First-principles data

| Compound | Symmetry | System | Method | Remark | Result | observed |
|---|---|---|---|---|---|---|
| KAuBr2 | P-3m1 | - | LAK | - | hole mass (harmonic mean over directions) 1.149 m_e | - |
| Y2Sc5GaN8 (yttrium scandium gallium nitride) | #21 | - | DFT-r2SCAN | - | hole mass (harmonic mean over directions) 0.371 m_e | - |
| cuprous sulfide (Cu2S) | #96 | under uniaxial strain of +1% in the [110] direction | DFT-r2SCAN | doubtful | hole mass (harmonic mean over directions) 1.001 m_e | unstrained Cu2S (α, orthorhombic): hole mass = 1.8 m_e |
| Ga2AlPAs2 | I-4m2 | - | DFT (LDA) | - | hole mass (harmonic mean over directions) 0.172 m_e | - |
| Ga3AlP3As | #160 | (11-20)-plane biaxial strain: -4.5%, cell clamped out of plane | DFT-PBEsol | - | hole mass (harmonic mean over directions) 0.266 m_e; energy relative to the unstrained cell 58.46 meV/atom; mean in-plane stress, positive in tension -10.78 GPa | - |
| KNaMg2As2 (potassium sodium magnesium arsenide) | #99 | - | TPSS | doubtful | hole mass (harmonic mean over directions) 0.356 m_e | - |
| HfSi3O8 | #5 | - | DFT-PBEsol | doubtful | hole mass (harmonic mean over directions) 2.117 m_e | - |
| LaBi2FeO6 (lanthanum bismuth iron oxide) | #146 | - | DFT-PBEsol | doubtful | hole mass (harmonic mean over directions) 2.075 m_e | - |
| rhombohedral Ba2BiTaO6 | - | (0001) biaxial strain, ε = +2% | DFT (LDA) | doubtful | hole mass (harmonic mean over directions) 0.466 m_e | - |
| Mg2SnSiN4 | I-4 | +3% biaxial strain in the (100) plane | DFT-PBEsol | doubtful | hole mass (harmonic mean over directions) 1.121 m_e | - |
| Sn3ZnO4 (tin zinc oxide) | #160 | at a pressure of 1 GPa | DFT (LDA) | - | hole mass (harmonic mean over directions) 1.201 m_e | - |
| GaAlAsP | #8 | under uniaxial strain of -1.5% in the [100] direction | LAK | - | hole mass (harmonic mean over directions) 0.286 m_e | - |
| CdZn3S3Se | #156 | - | DFT-r2SCAN | - | hole mass (harmonic mean over directions) 0.417 m_e | - |
| SnSi5Ge6 | #25 | - | revPBE | doubtful: the gap is so narrow that the bands may be inverted | hole mass (harmonic mean over directions) 0.151 m_e | - |
| InGaAl2O6 | R3 | -3.6% biaxial strain in the (0001) plane | SCAN | - | hole mass (harmonic mean over directions) 2.050 m_e | - |
| SnSi3O8 | #65 | [010]–[001] shear strain: +1.12% | DFT-r2SCAN | - | hole mass (harmonic mean over directions) 1.368 m_e; energy relative to the unstrained cell 0.447 meV/atom; shear stress 1.468 GPa | - |